Q: What does r²SCAN+SOC give for the (010) facet of orthorhombic GaIn$_{2}$Ba (Amm2, No. 38) (7.6 Å film)?
A: The density of states within about 0.2 eV of the Fermi level is 0.591 states/eV per atom.

Q: What does PBEsol give for tetragonal OsThSi$_{3}$ (I4mm, No. 107)?
A: The density of states within about 0.2 eV of the Fermi level is 0.379 states/eV per atom.